Calculated properties

Task: estimate the r2SCAN meta-GGA result for U$_{2}$SbN$_{2}$ in I4/mmm, tetragonal.
Answer: electrons per atom (filled shells, Sb 5p) 3.4, band centre from the Fermi level (filled shells, Sb 5p) -2.11 eV, electrons per atom (filled shells, N 2p) 3.6 and band centre from the Fermi level (filled shells, N 2p) -4.03 eV

Task: estimate the r2SCAN meta-GGA result for Fe$_{2}$Ge in Pnma, orthorhombic.
Answer: electrons per atom (filled shells, Fe 3d) 6.8, band centre from the Fermi level (filled shells, Fe 3d) -2.86 eV, electrons per atom (filled shells, Ge 4s) 1.5, band centre from the Fermi level (filled shells, Ge 4s) -9.62 eV, electrons per atom (filled shells, Ge 4p) 3.1 and band centre from the Fermi level (filled shells, Ge 4p) -4.50 eV

Q: What does r2SCAN meta-GGA give for Y$_{2}$RhCu in P2$_{1}$/m, monoclinic?
A: The electrons per atom (filled shells, Y 4d) is 2.0, the band centre from the Fermi level (filled shells, Y 4d) is -2.11 eV, the electrons per atom (filled shells, Rh 4d) is 8.5, the band centre from the Fermi level (filled shells, Rh 4d) is -2.41 eV, the electrons per atom (filled shells, Cu 3d) is 9.7 and the band centre from the Fermi level (filled shells, Cu 3d) is -3.31 eV.

Q: What does r2SCAN meta-GGA give for MnSi$_{2}$ in P4/mmm, tetragonal?
A: The electrons per atom (filled shells, Mn 3d) is 6.2, the band centre from the Fermi level (filled shells, Mn 3d) is -2.35 eV, the electrons per atom (filled shells, Si 3p) is 2.8 and the band centre from the Fermi level (filled shells, Si 3p) is -4.87 eV.